When the Si adatom on the MnP-type RhSi(011) surface with Si termination (most stable bulk-truncated termination) is calculated with DFT (r2SCAN) (remark: not checked against measurements), the harmonic TST attempt frequency for the [100] hop is 1.1 THz and the imaginary frequency at the top of the migration barrier along [100], given as a positive number is 3.3 THz.